First-principles data

- MgFePt6 (P4/mmm): r²SCAN resistivity times mean free path along worst axis 9.59 ×10⁻¹⁶ Ω m², spin polarisation of current 29 %
- hexagonal FeNi6Pd (P-6m2): r²SCAN formation energy 0.01 eV/atom
- monoclinic Li2MoO3 (lithium molybdate(IV)) (C2/m): HSE sizes of the largest moments within atomic spheres (Mo) 0.94 μB
- hexagonal Hf2TaZn6 (P6/mmm): r²SCAN states at the Fermi level per eV per atom of its element (Hf 5d) 1.44, states at the Fermi level per eV per atom of its element (Ta 5d) 1.07, states at the Fermi level per eV per atom of its element (Zn 3d) 0.023
- orthorhombic Sr3As4S9 (Pna2_1): r²SCAN energy above hull 5 meV/atom, cohesive energy 3.76 eV/atom, density 3.58 g/cm³
- hexagonal Nb3Ir2In3 (P-62m): r²SCAN mean Bader charge (Nb) 1.07 e, mean Bader charge (Ir) -1.42 e, mean Bader charge (In) -0.12 e
- orthorhombic CuAl2Si2O7F2 (Pnma): HSE computed least direct gap 4.68 eV
- orthorhombic Sc2Ni4Al3 (Cmce): r²SCAN computed band gap 0.00 eV